Calculated properties

We ran PBEsol on HSE06 geometries on Ga_Al in alpha-aluminium oxide (space group R-3c) (charge +1, spin 1/2, about C1 symmetry, nucleus: Al with 6 O at 1.83 to 2.03 Å, 2.03 Å from the atom with the most spin) and found that its quadrupole coupling eQVzz/h of ²⁷Al is 3.32 MHz and its net spin on the atom (in its Voronoi cell) is -0.003 electrons.